Simulation summary

LDA gives Sb substituting for Nb in TaNb2C3 in P-3m1 (1 in 8) (remark: doubtful: it includes the strain energy of another functional's geometry) a substitution energy E_sub of 6.14 eV. r²SCAN+D3(BJ) predicts that Al incorporated on the Sn sublattice (Al_Sn) (site 2 of 2) in monoclinic Sn3Cd3Cu2O8 in C2 (substitution level 1/6) has a substitution energy E_sub of -2.24 eV. r2SCAN predicts that Sn incorporated on the Nb sublattice (Sn_Nb) in tetragonal NbTi2N3 in I4/mmm (substitution level 1/5) has a substitution energy E_sub of 5.19 eV. PET-MAD-S 1.6 (machine-learned potential) gives Pt incorporated on the Pd sublattice (Pt_Pd) in tetragonal Pd2Si in I4/mmm (+1.5% (001) epitaxial strain, dopant fraction 1/16) a substitution energy E_sub of -0.25 eV.